Calculated properties

tetragonal Ti4N3 (I4/mmm) by MS-B86bl (remark: doubtful: it includes the strain energy of another functional's geometry) -> ΔE_f -1.48 eV/atom
Ti4BiSb3 (R3) by PET-MAD-S 1.6 (machine-learned potential) -> ΔE_f -0.44 eV/atom
Sc2Ni (Fd-3m) by PET-OMat-S+D3(BJ) (machine-learned potential) -> ΔE_f -0.37 eV/atom
cubic RhKCs2F6 (Fm-3m) by DFT (PBEsol) -> ΔE_f -2.40 eV/atom
orthorhombic ordered HfCuSn0.5Si0.5As0.75P0.25 (Fmm2) by r2SCAN meta-GGA -> ΔE_f -0.48 eV/atom
ZnIn2SnSb4 (I-42m) by MS0 (remark: doubtful: it includes the strain energy of another functional's geometry) -> ΔE_f -0.08 eV/atom
tetragonal InZn3Sr2Ge4 (P-4m2) by rSCAN (remark: doubtful: it includes the strain energy of another functional's geometry) -> ΔE_f -0.37 eV/atom
monoclinic CdTl3Sb (P21/m) by DFT-LDA (remark: doubtful: it includes the strain energy of another functional's geometry) -> ΔE_f 0.06 eV/atom
Cd2Cu3Ga (P63/mmc) by mBEEF (remark: doubtful: it includes the strain energy of another functional's geometry) -> ΔE_f -0.09 eV/atom
rhombohedral Mo3Ta4 (R3m) by BEEF-vdW (remark: doubtful: it includes the strain energy of another functional's geometry) -> ΔE_f -0.10 eV/atom
Pt4AgCu5 (P4/mmm) by optPBE-vdW (remark: doubtful: it includes the strain energy of another functional's geometry) -> ΔE_f -0.09 eV/atom
orthorhombic ordered In0.2Ga0.8P0.8Sb0.2 (Imm2) by HSE06 hybrid DFT -> ΔE_f -0.38 eV/atom
orthorhombic InPt3Rh (Cmcm) by rev-vdW-DF2 (remark: doubtful: it includes the strain energy of another functional's geometry) -> ΔE_f -0.20 eV/atom
trigonal Ga2Pd2YBa (P-3m1) by r2SCAN meta-GGA -> ΔE_f -0.80 eV/atom
tetragonal Al2Ru3Mo (P4/mmm) by OFR2 (remark: doubtful: it includes the strain energy of another functional's geometry) -> ΔE_f -0.46 eV/atom
tetragonal Pb2AlTi5 (I4/mcm) by SevenNet-l3i5 (machine-learned potential) -> ΔE_f -0.18 eV/atom